DFT results

## RbMgSbBr6 (P312)
PBEsol+D3 results
remark: doubtful
hole effective mass (harmonic mean over directions): 7.233 m₀

## tetragonal Rb<sub>2</sub>MgI<sub>4</sub> (No. 139)
GGA-PBEsol results
remark: doubtful: two programs disagree under PBEsol
hole effective mass (harmonic mean over directions): 1.338 m₀

## monoclinic SnSiGeSe<sub>6</sub> (No. 5)
PBEsol+D3(BJ) results
remark: doubtful
hole effective mass (harmonic mean over directions): 1.020 m₀

## orthorhombic PbCd<sub>3</sub>Se<sub>2</sub>Te<sub>2</sub> (No. 38)
SCAN results
hole effective mass (harmonic mean over directions): 0.684 m₀

## 4H-silver(I) iodide
rVV10 results
hole effective mass (harmonic mean over directions): 0.533 m₀

## cubic TiRuFeGe (No. 216)
r²SCAN results
hole effective mass (harmonic mean over directions): 0.256 m₀

## Ti4Ru6Bi2SbAs (Cm)
GGA-PBEsol results
remark: doubtful: the gap is so narrow that the bands may be inverted
hole effective mass (harmonic mean over directions): 0.562 m₀

## orthorhombic ScInZnSe<sub>3</sub> (No. 63)
optPBE-vdW results
hole effective mass (harmonic mean over directions): 0.847 m₀

## rhombohedral CdAt<sub>2</sub> (No. 166), 2D slab, 2 ML
PBEsol+D3 results
hole effective mass (harmonic mean over directions): 0.532 m₀

## monoclinic NaLiB<sub>12</sub>C<sub>2</sub> (No. 6)
GGA-PBEsol results
remark: doubtful
hole effective mass (harmonic mean over directions): 0.608 m₀

## orthorhombic MgZnAl<sub>4</sub>O<sub>8</sub> (No. 38)
LDA results
remark: doubtful
hole effective mass (harmonic mean over directions): 1.944 m₀

## orthorhombic GaAl<sub>3</sub>Sb<sub>2</sub>As<sub>2</sub> (No. 38)
GGA-PBEsol results
hole effective mass (harmonic mean over directions): 0.149 m₀
G<sub>VRH</sub>: 33.99 GPa
Young's modulus E in the Hill approximation: 86.00 GPa
maximum zone-centre vibrational frequency of the computational cell: 350.3 1/cm
ν<sub>H</sub>: 0.265
hardness (Vickers, empirical estimate): 5.133 GPa

## rhombohedral lead zirconium oxide (No. 148)
LDA results
hole effective mass (harmonic mean over directions): 0.815 m₀

## monoclinic Mg<sub>4</sub>ZnCdO<sub>6</sub> (No. 6)
optPBE-vdW results
remark: doubtful
hole effective mass (harmonic mean over directions): 1.330 m₀

## rhombohedral InAlSe<sub>3</sub> (No. 160)
LDA+SOC results
hole effective mass (harmonic mean over directions): 0.545 m₀

## hexagonal K<sub>2</sub>HfH<sub>6</sub> (No. 189)
TASK results
hole effective mass (harmonic mean over directions): 2.515 m₀